{"formula": "Sn5Se6", "sg": "R-3m", "xc": "r²SCAN+rVV10", "mean atomic volume [Å^3/atom]": 26.6}
{"formula": "NbIr2Co", "sg": "Ama2", "case": "on the lattice of WIr2Co", "xc": "HSEsol+SOC", "D(E) averaged from about 0.2 eV below to about 0.2 eV above EF [states/eV per atom]": 0.356}